DFT (r2SCAN) run on Y₂Mg₃Pd₂ in C2/m finished: resistivity times mean free path along worst axis = 27.6 ×10⁻¹⁶ Ω m²
DFT (r2SCAN) run on BaSr4Ir in C2/m finished: resistivity times mean free path along worst axis = 73.5 ×10⁻¹⁶ Ω m², spin polarisation of current = -12 %
DFT (r2SCAN) run on Sc₂Cu₃Al₅ in Cmc2₁ finished: resistivity times mean free path along worst axis = 62.5 ×10⁻¹⁶ Ω m²
r²SCAN+rVV10 run on BaAuI₆ in P1̄ finished: resistivity times mean free path along worst axis = 476 ×10⁻¹⁶ Ω m²
DFT (r2SCAN) run on MgPd₁₂In₃ in P4/mmm finished: resistivity times mean free path along worst axis = 16.3 ×10⁻¹⁶ Ω m²
r²SCAN+rVV10 run on CuTeSe₃ in P1̄ finished: resistivity times mean free path along worst axis = 147 ×10⁻¹⁶ Ω m²
DFT (r2SCAN) run on Sr₂AgGa₄Al₃ in P4̄m2 finished: resistivity times mean free path along worst axis = 29.6 ×10⁻¹⁶ Ω m²
DFT (r2SCAN) run on ScCo₃Ge₂ in P6/mmm finished: resistivity times mean free path along worst axis = 23.9 ×10⁻¹⁶ Ω m²
DFT (r2SCAN) run on Ca₂PdIn₆ in P3̄m1 finished: resistivity times mean free path along worst axis = 15.7 ×10⁻¹⁶ Ω m²
DFT (r2SCAN) run on Nb3AuC2 in P63/mmc finished: resistivity times mean free path along worst axis = 17.5 ×10⁻¹⁶ Ω m²
DFT (r2SCAN) run on Ti3RhP2 in P-4m2 finished: resistivity times mean free path along worst axis = 27.5 ×10⁻¹⁶ Ω m²
DFT (r2SCAN) run on Ti₃ZnC in C2/m finished: resistivity times mean free path along worst axis = 32.4 ×10⁻¹⁶ Ω m²
DFT (r2SCAN) run on SrZrNi10 in Pmmm finished: resistivity times mean free path along worst axis = 17.0 ×10⁻¹⁶ Ω m², spin polarisation of current = 7 %
r²SCAN+rVV10 run on La6CSe5 in C2/m finished: resistivity times mean free path along worst axis = 23.1 ×10⁻¹⁶ Ω m²
r²SCAN+rVV10 run on H₂I₃ in Fdd2 finished: resistivity times mean free path along worst axis = 75.1 ×10⁻¹⁶ Ω m²
DFT (r2SCAN) run on MoAl in P4/nmm finished: resistivity times mean free path along worst axis = 22.0 ×10⁻¹⁶ Ω m²